Simulation summary

compound, case, method, remark, local s spin magnetization inside the PAW sphere [electrons], l = 1 projected spin population in the atom's PAW augmentation sphere [electrons], on-site d spin population (PAW sphere) [electrons]
reduced-density amorphous InGaZnO4 (ρ = 5.24 g cm⁻³), "In atom (neighbours O at 2.05, 2.11, 2.14, 2.16 and 2.48 Å; nearest metal Ga at 3.05 Å; 6.65 Å from the defect) at an O vacancy holding one H (charge 0; as H on metal; the missing O was bonded to 1 In, 1 Ga and 1 Zn; nearest metals Zn at 1.9 Å, In at 2.3 Å, Ga at 3.2 Å, In at 3.7 Å and In at 3.8 Å)", HSE06 on r2SCAN geometries, a learned potential made the glass; it may ionize in a larger cell; this form is never the stable one in HSE06, 0.024, 0.003, 0.000